With r²SCAN, we obtain for Nd3B2N4 (Immm) an elastic constant (C44) of 106 GPa, an elastic constant (C55) of 72.1 GPa and an elastic constant (C66) of 73.5 GPa.
With r²SCAN, we obtain for CoFeZr6 (#38) an elastic constant (C44) of 40.5 GPa, an elastic constant (C55) of 32.3 GPa and an elastic constant (C66) of 42.2 GPa.
With r2SCAN+rVV10, we obtain for C6H7CdI2NO (P-1) an elastic constant (C11) of 21.0 GPa, an elastic constant (C12) of 4.3 GPa, an elastic constant (C13) of 5.1 GPa, an elastic constant (C22) of 21.6 GPa, an elastic constant (C23) of 10.5 GPa and an elastic constant (C33) of 18.5 GPa.
Calculations on microcline (AlKSi3O8) with r²SCAN yield an elastic constant (C11) of 165 GPa, an elastic constant (C12) of 20.6 GPa, an elastic constant (C13) of 30.5 GPa, an elastic constant (C22) of 156 GPa, an elastic constant (C23) of 52.3 GPa and an elastic constant (C33) of 97.4 GPa.
With r²SCAN, we obtain for BiHP4O12 (#2) an elastic constant (C44) of 26.0 GPa, an elastic constant (C55) of 35.1 GPa, an elastic constant (C66) of 22.6 GPa, an elastic constant (C14) of -5.1 GPa, an elastic constant (C15) of -6.0 GPa and an elastic constant (C16) of -15.7 GPa.
With r2SCAN+U, we obtain for RbCr3O8 (C2/m) an elastic constant (C46) of 1.7 GPa.
Calculations on GaAu3Ba4 (#25) with r²SCAN yield an elastic constant (C11) of 41.2 GPa, an elastic constant (C12) of 28.0 GPa, an elastic constant (C13) of 22.1 GPa, an elastic constant (C22) of 51.4 GPa, an elastic constant (C23) of 21.2 GPa and an elastic constant (C33) of 38.1 GPa.
Calculations on Sn2In3Mg4 (#2) with r²SCAN yield an elastic constant (C24) of -7.2 GPa, an elastic constant (C25) of 0.2 GPa, an elastic constant (C26) of -0.3 GPa, an elastic constant (C34) of 1.6 GPa, an elastic constant (C35) of 0.2 GPa and an elastic constant (C36) of 1.1 GPa.
With r2SCAN+rVV10, we obtain for ScBa3P3 (#62) an elastic constant (C44) of 26.0 GPa, an elastic constant (C55) of 21.5 GPa and an elastic constant (C66) of 15.4 GPa.
Calculations on C18H12F4I2N2 (#2) with r2SCAN+rVV10 yield an elastic constant (C11) of 25.3 GPa, an elastic constant (C12) of 23.4 GPa, an elastic constant (C13) of 11.2 GPa, an elastic constant (C22) of 26.7 GPa, an elastic constant (C23) of 12.0 GPa and an elastic constant (C33) of 19.4 GPa.
With r²SCAN, we obtain for La3CoZn (C2/m) an elastic constant (C11) of 59.7 GPa, an elastic constant (C12) of 28.6 GPa, an elastic constant (C13) of 25.5 GPa, an elastic constant (C22) of 72.3 GPa, an elastic constant (C23) of 28.2 GPa and an elastic constant (C33) of 61.3 GPa.
Calculations on VInZnF6 (#5) with r2SCAN+U yield an elastic constant (C44) of 9.8 GPa, an elastic constant (C55) of 10.0 GPa, an elastic constant (C66) of 13.8 GPa, an elastic constant (C15) of 3.6 GPa, an elastic constant (C25) of -4.1 GPa and an elastic constant (C35) of -0.4 GPa.
Calculations on C12H12Br2CdN2O2 (#2) with r2SCAN+rVV10 yield an elastic constant (C24) of 11.3 GPa, an elastic constant (C25) of -7.2 GPa, an elastic constant (C26) of -4.7 GPa, an elastic constant (C34) of 3.1 GPa, an elastic constant (C35) of -9.1 GPa and an elastic constant (C36) of 0.5 GPa.
With r²SCAN, we obtain for Sc3O3N (#11) an elastic constant (C44) of 110 GPa, an elastic constant (C55) of 62.7 GPa, an elastic constant (C66) of 112 GPa, an elastic constant (C15) of -6.4 GPa, an elastic constant (C25) of -0.4 GPa and an elastic constant (C35) of 0.6 GPa.
With r²SCAN, we obtain for Mn4LaSi2 (#65) an elastic constant (C11) of 162 GPa, an elastic constant (C12) of 52.3 GPa, an elastic constant (C13) of 43.6 GPa, an elastic constant (C22) of 122 GPa, an elastic constant (C23) of 50.6 GPa and an elastic constant (C33) of 166 GPa.
With r²SCAN, we obtain for Al2PdLa (#63) an elastic constant (C11) of 111 GPa, an elastic constant (C12) of 76.6 GPa, an elastic constant (C13) of 57.0 GPa, an elastic constant (C22) of 137 GPa, an elastic constant (C23) of 65.9 GPa and an elastic constant (C33) of 138 GPa.
With r²SCAN, we obtain for AuPd3Sb6Te2 (#148) an elastic constant (C11) of 132 GPa, an elastic constant (C12) of 59.8 GPa, an elastic constant (C13) of 71.7 GPa, an elastic constant (C33) of 122 GPa, an elastic constant (C44) of 45.3 GPa and an elastic constant (C14) of 9.6 GPa.
With r²SCAN, we obtain for In3Zn2Sc3 (#189) an elastic constant (C11) of 126 GPa, an elastic constant (C12) of 48.0 GPa, an elastic constant (C13) of 61.8 GPa, an elastic constant (C33) of 89.8 GPa and an elastic constant (C44) of 76.2 GPa.
With r²SCAN, we obtain for Ni8MgCa3 (#160) an elastic constant (C11) of 180 GPa, an elastic constant (C12) of 75.6 GPa, an elastic constant (C13) of 69.0 GPa, an elastic constant (C33) of 185 GPa, an elastic constant (C44) of 46.5 GPa and an elastic constant (C14) of -8.6 GPa.
With r²SCAN, we obtain for MgGa2Al6 (C2/m) an elastic constant (C11) of 103 GPa, an elastic constant (C12) of 60.9 GPa, an elastic constant (C13) of 62.5 GPa, an elastic constant (C22) of 108 GPa, an elastic constant (C23) of 58.7 GPa and an elastic constant (C33) of 110 GPa.
Calculations on CeKGeSe4 (#4) with r2SCAN+rVV10 yield an elastic constant (C11) of 59.0 GPa, an elastic constant (C12) of 14.0 GPa, an elastic constant (C13) of 12.2 GPa, an elastic constant (C22) of 52.9 GPa, an elastic constant (C23) of 10.2 GPa and an elastic constant (C33) of 35.9 GPa.
Calculations on Rh4InTe8 (#216) with r2SCAN+rVV10 yield an elastic constant (C11) of 68.2 GPa, an elastic constant (C12) of 48.0 GPa and an elastic constant (C44) of 11.0 GPa.
Calculations on CrCa2N2 (#12) with r²SCAN yield an elastic constant (C44) of 42.7 GPa, an elastic constant (C55) of 56.1 GPa, an elastic constant (C66) of 40.9 GPa, an elastic constant (C15) of 13.7 GPa, an elastic constant (C25) of 0.0 GPa and an elastic constant (C35) of 11.6 GPa.
With r²SCAN, we obtain for Ru3Co (#194) an elastic constant (C11) of 496 GPa, an elastic constant (C12) of 188 GPa, an elastic constant (C13) of 162 GPa, an elastic constant (C33) of 591 GPa and an elastic constant (C44) of 137 GPa.